| compound | system | functional | remark | Hf 4f core-level shift (CLS) referenced to the mean binding energy within the m-HfO2 in the absence of the defect [eV] | initial-state Hf 4f binding-energy shift with respect to the mean peak position inside the monoclinic HfO2 without the defect [eV] | final-state relaxation contribution to the Hf 4f BE shift relative to the average for atoms inside pristine monoclinic HfO2 [eV] |
|---|---|---|---|---|---|---|
| interface model of monoclinic HfO2(001) on a-SiO2 | Hf atom (bonded to 6 O at 1.92 to 2.22 Å; 4.0 Å from the defect's centre; 1.7 Å into the monoclinic HfO2 from the interface) at interstitial H (charge +1; 0.5 Å into the amorphous SiO2 from the interface) in a stack | PBEsol ΔSCF on HSE06 geometries | atoms' shifts narrowly missed their lab check; one small model of the interface; the frozen core made Hf's shifts 21% too large in test molecules | -0.02 | -0.19 | 0.17 |